First-principles data

Compound  Space group  System  Functional  Remark  Result
Ni5O8  #12  -  GGA-PBEsol  not the ground state  magnetic moment 0.21 μB per atom
Mn4FePtNi4  -  film with its surfaces parallel to the (110) planes, ~9 Å thick, indexed on the ordered crystal's axes, outermost Mn replaced by Cr  r²SCAN  -  magnetic moment 2.26 μB per atom
Cs4PdPtTe4  #12  -  r²SCAN  -  electron effective mass 0.71 electron masses
Ag2Ga2STe3  #5  Sb_{Te} (site 1 of 2), substitution level 1/12  PBEsol+D3(BJ)  -  net spin moment of the cell 0.927 μB; largest spin moment on one atom 0.166 μB